According to PBEsol+D3(BJ), wurtzite AlP (P63mc) (at 1.5 GPa) has a computed minimum vertical band gap of 2.413 eV. In experiments on AlP (F-43m) at ambient pressure, the smallest direct gap is 3.62 eV.
According to TASK, tellurium disulfide (P-3m1) has a computed minimum vertical band gap of 0.933 eV.
At the TASK level, HgTl2PbCl4 (C2/m) (biaxially strained by -3% in the (100) plane) shows a computed minimum vertical band gap of 3.948 eV.
According to r2SCAN, Rb2GeSeTe (P21/m) has a computed minimum vertical band gap of 1.304 eV.
At the r2SCAN+D3(BJ)-ATM level, Cs2PdH6 (Fm-3m) shows a computed minimum vertical band gap of 3.721 eV.
According to r2SCAN, Cu4ZrS4 (I-42m) (biaxially strained by +1.6% in the (110) plane) has a computed minimum vertical band gap of 1.945 eV.
At the r2SCAN level, CdSiPAs (I212121) shows a computed minimum vertical band gap of 1.498 eV.
According to HSE06, zinc aluminate spinel (Fd-3m) (biaxially strained by -1% in the (001) plane) has a computed minimum vertical band gap of 6.058 eV.